Within HSE06 ΔSCF on r2SCAN+rVV10 geometries, an N atom (in C4H12HfN2; bonded to 2 C and Hf, and to Hf of the surface) of the adsorbed product of the step Hf(NMe2)3* → Hf(NMe2)2* + NMe2* (earlier: Hf(NMe2)4 dissociates at its bond to NMe2) on bare, unpassivated (-111) surface of the monoclinic polymorph of HfO2 (coverage 0.76 per nm²) (remark: its lab check passed, but had no case like this; the product may have lower forms) is found to have a core-level N 1s binding energy (from the vacuum level of the adsorbate-free surface, calibrated to one measured line) of 403.30 eV.

Within r2SCAN, the vacancy-N pair (V(O)–N(O)) in romarchite (tin monoxide) (charge -1, atom: Sn with 1 N at 2.15 Å and 2 O at 2.27 to 2.32 Å, 2.2 Å from the defect) is found to have a Bader charge of Sn (ground state) of 0.99 e and a change in the Bader charge of Sn (from the perfect crystal) of -0.33 e.

The etch step *OH + *OH → *O + H2O(g) (H2O forming from OH and a neighbouring OH; once the site has reacted with 2 HCl) on bare monoclinic ZrO2(-111) (1.33 nm² cell) was studied in r2SCAN+rVV10, where its Bader charge of the reacting H atom at the transition state equals 0.62 e.

An O atom (neighbours Ga at 1.85 Å (which has 4 O), Zn at 1.99 Å (3 O), Zn at 2.07 Å (3 O), Zn at 2.10 Å (4 O); 2.45 Å from the defect) at an O vacancy (charge 0; the missing O was bonded to 1 Ga and 3 Zn; nearest metals Ga at 1.4 Å, Zn at 1.7 Å, Zn at 1.7 Å, Zn at 2.3 Å and Zn at 3.3 Å) in a-In–Ga–Zn–O with cation ratio In:Ga:Zn = 1:1:2 (1 eV broadening, energy scale calibrated to ZnO's measured peak) was studied in r2SCAN with half a core hole (remark: such values missed their lab check; a learned potential made the glass), where its onset of the O K-edge absorption (where the cross-section reaches 0.25 Mb) equals 531.90 eV, its centroid of the O K-edge absorption (over 528 to 548 eV) equals 538.99 eV and its peak energy of the O K-edge absorption (the only peak) equals 536.6 eV.